Calculated properties

Within harmonic transition-state theory on optB88-vdW//rev-vdW-DF2, the elementary step HCOOH* → HCOO* + H* on EtCp-covered Rh(111) (1.9 EtCp nm⁻²) (periodic surface cell of 1.57 square nanometres) (remark: the same calculation in rev-vdW-DF2 missed its lab check on clean surfaces' barriers) is found to have a log10 of the forward rate constant in s⁻¹ (200 °C) of 13.0, a log10 of the forward rate constant in s⁻¹ (300 °C) of 13.0, a log10 of the forward rate constant in s⁻¹ (400 °C) of 13.1 and a log10 of the backward rate constant in s⁻¹ (300 °C, per site at unit coverages) of 6.4.
the surface dissociation step C2H2(ad) → 2 CH(ad) on iridium(100) was studied in harmonic transition-state theory on RPBE//rev-vdW-DF2, where its log10 of the forward rate constant in s⁻¹ (200 °C) equals 0.3, its log10 of the forward rate constant in s⁻¹ (300 °C) equals 2.6, its log10 of the forward rate constant in s⁻¹ (400 °C) equals 4.2, its log10 of the backward rate constant in s⁻¹ (300 °C, per site at unit coverages) equals -2.1 and its log10 of the reaction probability per collision from the gas (300 °C) equals 0.0.
Within harmonic transition-state theory on r²SCAN+rVV10//rev-vdW-DF2, the reaction Mo(CH2CHCH2)Cp(CO)2* → MoCp(CO)2* + CH2CHCH2* on Mo(111) (remark: the same calculation in rev-vdW-DF2 missed its lab check on barriers; the barrier may be far too high, as the path may not begin at the reactant's lowest pose) is found to have a log10 of the forward rate constant in s⁻¹ (200 °C) of -0.7, a log10 of the forward rate constant in s⁻¹ (300 °C) of 2.0 and a log10 of the forward rate constant in s⁻¹ (400 °C) of 3.9.
Within harmonic transition-state theory on rev-vdW-DF2, the reaction Ru(C2H5)Cp(CO)2* + O* → Ru(C2H5)(CO)2* + cyclo[CH(O)CHCHCHCH]* on Ru(0001) precovered with 7.5 O per nm² (periodic surface cell of 1.59 square nanometres) (remark: this method missed its lab check on clean surfaces' barriers; an adsorbed state may be short-lived; the barrier may be far too high, as the path may not begin at the reactant's lowest pose; the barrier may be too low, as DFT didn't follow the whole path; DFT didn't follow the whole path; may be too fast, as any rise to the separated fragments isn't counted) is found to have a log10 of the forward rate constant in s⁻¹ (200 °C, per site at unit coverages) of -17.4, a log10 of the forward rate constant in s⁻¹ (300 °C, per site at unit coverages) of -11.9 and a log10 of the forward rate constant in s⁻¹ (400 °C, per site at unit coverages) of -7.9.